Simulation summary

Crystal; Symmetry; System; Method; Remark; κL at 300 K with 1 × 10¹⁷ defects/cm³ [W/mK]; κph (T = 300 K, n_def = 1 × 10¹⁸ cm⁻³) [W/mK]; Lattice thermal conductivity (LTC) with 1 × 10^19 defects/cm^3 at T = 300 K [W/mK]; Lattice heat conductivity for 1 × 10²⁰ defects per cubic centimetre at 300 K [W/mK]; Lattice thermal conductivity at 300 K for a defect concentration of 1 × 10²¹ cm⁻³ [W/mK]
3C-carborundum; No. 216; Feᵢ, q = +2, no scattering by free electrons or holes; r2SCAN + T-matrix and Boltzmann transport; "this method missed its lab check on dopants that give free carriers; the defect's scattering is probably a little low; may not be converged in the phonon mesh"; 504; 496; 437; 256; 103